W3ReS7Se (P3m1, no. 156), tellurium-on-sulfur substitution (site 7 of 7), 1 in 21 by HSE06+D3(BJ) => D(E) averaged from about 0.4 eV below to about 0.4 eV above E_F 0.144 states/eV per atom
Sc3HfC2Sb2 (P3m1, no. 156), zirconium-on-scandium substitution (site 2 of 3), 1 in 12 by PBEsol => D(E) averaged from about 0.4 eV below to about 0.4 eV above E_F 0.432 states/eV per atom
Hf2Al2Si2C5 (R3m, no. 160), neutral antisite aluminum on the hafnium sublattice (6-fold site), 44-atom cell, from the pure elements by SevenNet-0 (machine-learned potential) => E_form 2.52 eV
NiCu2Sn4(010) (C2/m, no. 12), 6.2 Å film by vdW-DF2 (remark: doubtful: it includes the strain energy of another functional's geometry) => γ_surf 0.53 J/m²
TiCoIr (Imma) by PBEsol (remark: doubtful: the cell and its end members may not have kept one structure) => mixing energy relative to TiCo2 and TiIr2 in the Fd-3m structure -89.97 meV atom⁻¹
PtCu3Zn (C2/m) by PBEsol => calculated band gap E_g 0.00 eV
CoCuSn4(11-20) (R-3m, no. 166), 6.6 Å film by HSE06 => D(E) averaged from about 0.2 eV below to about 0.2 eV above E_F 0.509 states/eV per atom
BaMnRuP2(100) (I-4m2, no. 119), 5.8 Å film by r²SCAN => work function 3.57 eV
Y2Ni3 (Cmce, no. 64) by HSE12s => D(E) averaged from about 0.2 eV below to about 0.2 eV above E_F 0.503 states/eV per atom
Na2AuSn3 (P63/mmc) by PBEsol => E_f -0.29 eV atom⁻¹
MgZr4Cu(110) (P4/mmm, no. 123), 8.8 Å film by HISS (remark: doubtful: the average over energy may be far from the value at the Fermi level itself, and can even change the other way) => D(E) averaged from about 0.2 eV below to about 0.2 eV above E_F 0.654 states/eV per atom
Rb2H2SeO2Cl4 (Cmc2_1, no. 36), neutral lithium interstitial, 44-atom cell by DD-RSH-CAM => calculated energy gap between occupied and unoccupied states 4.025 eV, total spin moment per cell 1 μ_B, maximum spin magnetic moment on a single atom 0.243 μ_B
V2CoGa (P4/mmm, no. 123), neutral vacant gallium site, 32-atom cell, from the pure elements by MACE-MPA-0 (machine-learned potential) => E_form 2.90 eV
Ta6Nb5 (C2/m), neutral Nb vacancy (next to 3 Nb and 5 Ta), 33-atom cell by PBEsol => D(E) averaged from about 0.4 eV below to about 0.4 eV above E_F 1.295 states/eV per atom
BaCo2O3 (P2/m) by HSE06 => maximum spin magnetic moment on a single atom 0.936 μ_B
AuCu3Al2(001) (I4_1/amd, no. 141), 23.0 Å film by HSE12s => work function 4.55 eV
ScSb3Se4TeS (Pm, no. 6) by LDA (remark: doubtful: the gap is so narrow that the bands may be inverted) => conduction-band effective mass 0.32 mₑ
TaMoN(010) (Cm, no. 8), 5.9 Å film by PBEsol => work function 4.01 eV
Ba2LiAg3In2Ge2 (Pmm2, no. 25) by r²SCAN => R at 589 nm 56.68 %, real refractive index (589 nm) 1.559, k (589 nm) 2.802, real refractive index (193 nm) 1.027, k (193 nm) 1.680
HP-clinoenstatite magnesium metasilicate by HSE06 => calculated largest energy gap near the Fermi level 6.659 eV, calculated energy gap between occupied and unoccupied states 6.659 eV; vs expt.: MgSiO3 (enstatite, Pbca): band gap = 8.8 eV (300 K, normal-incidence specular reflectance)
RhNi3Al4 (P4/mmm, no. 123), copper-on-nickel substitution (site 1 of 2), 1 in 12 by N12 => D(E) averaged from about 0.4 eV below to about 0.4 eV above E_F 0.434 states/eV per atom
CaMgTeSO8 (P3m1) by PBEsol => mean atomic volume 14.0 Å³/atom
Mg5AgSn4(110) (P4/mmm, no. 123), 7.0 Å film by PBEsol => γ_surf 0.63 J/m²
Sr2AgGe2(010) (C2/m, no. 12), 9.3 Å film by HSE06 => calculated band gap E_g 0.00 eV
Ta5WCN5 (Pm, no. 6), neutral vacant tantalum site (site 5 of 5), 24-atom cell by r2SCAN+SOC => D(E) averaged from about 0.4 eV below to about 0.4 eV above E_F 0.236 states/eV per atom
FeIr2Rh(100) (I4/mmm, no. 139), 5.7 Å film by TM => D(E) averaged from about 0.2 eV below to about 0.2 eV above E_F 1.323 states/eV per atom, spin polarisation of the electronic states near the Fermi level -12.14 %, maximum spin magnetic moment on a single atom 3.049 μ_B
WFe4Zn (F-43m, no. 216) by r²SCAN => unit-cell parameter a 6.691 Å
CdZn4Se4Te(11-20) (R3m, no. 160), 6.1 Å film by HISS+SOC => calculated band gap E_g 2.84 eV
InGa4AsSb4 (R3m), neutral Ga interstitial, 30-atom cell by HSE12s => D(E) averaged from about 0.4 eV below to about 0.4 eV above E_F 0.157 states/eV per atom
Ba2AuSi(11-20) (R3m, no. 160), 8.9 Å film by BEEF-vdW => work function 2.74 eV
PdNi3GeSi3 (R3, no. 146) by HSE06 => D(E) averaged from about 0.4 eV below to about 0.4 eV above E_F 0.278 states/eV per atom
Mg2Cd3S4Se (R3m) by PET-OMat-S (machine-learned potential) => stiffness matrix element C44 15.19 GPa, ν (Hill average) 0.346